Calculated properties

Within r²SCAN+rVV10, a film of orthorhombic Si2CN4(100) on cubic PbTe(100) is found to have a work of separation of 0.527 J/m², a shortest distance across of 2.34 Å and an interface dipole of 1.08 eV.
P63/mmc Cr2AlC(0001) on Pm-3m ThRh3(111) was studied in r²SCAN+rVV10, where its work of separation equals 4.75 J/m², its shortest distance across equals 2.53 Å and its contact potential equals 0.593 eV.
P63mc BeO(10-10) on I4/mmm Sr4As2O(110) was studied in r²SCAN+rVV10, where its work of separation equals 0.821 J/m², its shortest distance across equals 2.37 Å and its interface dipole equals 1.40 eV.
Within r²SCAN+rVV10, Pm-3m SmRh(111) on Pnma ThSe2(001) (remark: this method failed a lab check: work of separation) is found to have a work of separation of 1.85 J/m².
Within r²SCAN+rVV10, a film of tetragonal Si3Ge(210) [diamond structure (310)] on rhombohedral RbTmS2(10-14) is found to have a work of separation of 0.687 J/m², a shortest distance across of 2.21 Å and an interface dipole of 1.59 eV.
Within r²SCAN+rVV10, a film of body-centered tetragonal In(110) on tetragonal FeNi(001) is found to have a work of separation of 2.72 J/m², a shortest distance across of 2.51 Å and a contact potential of -0.466 eV.
a film of bcc Nb(100) on hexagonal Si3N4(10-10), fit 3 was studied in r²SCAN+rVV10 (remark: this method failed a lab check: work of separation), where its work of separation equals 3.35 J/m².
a film of tetragonal MnPd(101) on hexagonal Hf(0001) was studied in r²SCAN+rVV10, where its work of separation equals 3.82 J/m², its shortest distance across equals 2.61 Å and its contact potential equals 0.131 eV.
F-43m InAs(110) on Fm-3m PbF2(110) was studied in r²SCAN+rVV10, where its work of separation equals 0.696 J/m², its shortest distance across equals 2.13 Å and its interface dipole equals 1.18 eV.
Within r²SCAN+rVV10, a film of fluorite-type DyH2(111) on α-Al(111) is found to have a work of separation of 1.54 J/m², a shortest distance across of 2.09 Å and a contact potential of -1.18 eV.
Within r²SCAN+rVV10, a film of β-Mg2Si(111) on rhombohedral GeSb2Te4(0001) is found to have a work of separation of 0.612 J/m², a shortest distance across of 3.06 Å and an interface dipole of -1.37 eV.
Within r²SCAN+rVV10, a film of C40 TaGe2(10-11) on monoclinic Nb2O5(100) (remark: this method failed a lab check: work of separation) is found to have a work of separation of 1.14 J/m².
baddeleyite-type HfO2(111) with an Ag(111) overlayer was studied in r²SCAN+rVV10 (remark: this method failed a lab check: a work of adhesion's change between two substrates), where its work of separation equals 0.690 J/m², its work of adhesion (at most twice the metal's surface energy) equals 0.693 J/m² and its contact angle equals 116 degrees.
a film of MAX-phase Zr2InN(0001) on rhombohedral Ba2NF(10-14) was studied in r²SCAN+rVV10 (remark: this method failed a lab check: work of separation), where its work of separation equals 1.85 J/m².
Within r²SCAN+rVV10, a film of cubic InP(110) on monoclinic Ba2ZnO3(010) is found to have a work of separation of 0.566 J/m², a shortest distance across of 2.07 Å and an interface dipole of 2.23 eV.
a film of fcc Pd(100) on orthorhombic perovskite SrRuO3(010) was studied in r²SCAN+rVV10, where its work of separation equals 2.43 J/m², its shortest distance across equals 2.00 Å and its contact potential equals 0.375 eV.
Within r²SCAN+rVV10, Rh(001) on CaTiO3(001) (orthorhombic perovskite structure) (remark: this method failed a lab check: a work of adhesion's change between two substrates) is found to have a work of separation of 1.59 J/m², a work of adhesion (at most twice the metal's surface energy) of 1.59 J/m² and a contact angle of 119 degrees.
Within r²SCAN+rVV10, P21/m MoTe2(001) on P-6m2 MoP(10-11) is found to have a work of separation of 1.25 J/m², a shortest distance across of 2.67 Å and a contact potential of 0.311 eV.
a film of NaCl-type NdSb(100) on cubic InP(110) was studied in r²SCAN+rVV10 (remark: this method failed a lab check: work of separation), where its work of separation equals 0.632 J/m².
Ta-terminated Ta2N(0001) with a Na(110) overlayer was studied in r²SCAN+rVV10, where its work of separation equals 1.63 J/m², its work of adhesion (at most twice the metal's surface energy) equals 0.526 J/m², its contact angle equals 0 degrees and its spacing equals 2.82 Å.
Within r²SCAN+rVV10, a film of zinc-blende BeTe(100) on scheelite-type SrZnF4(001) is found to have a work of separation of 1.33 J/m², a shortest distance across of 1.63 Å and an interface dipole of 3.11 eV.
a film of cubic TiN(100) on monoclinic Li3TaO4(001) was studied in r²SCAN+rVV10 (remark: this method failed a lab check: work of separation), where its work of separation equals 2.51 J/m².
Within r²SCAN+rVV10, Pnma La2TiO5(001) on I-42d CuInS2(110) is found to have a work of separation of 1.15 J/m², a shortest distance across of 2.03 Å and an interface dipole of -2.07 eV.
a film of monoclinic SrGa4O7(100) on TiO2(100) (P4_2/mnm) was studied in r²SCAN+rVV10, where its work of separation equals 1.39 J/m², its shortest distance across equals 1.87 Å and its interface dipole equals 0.729 eV.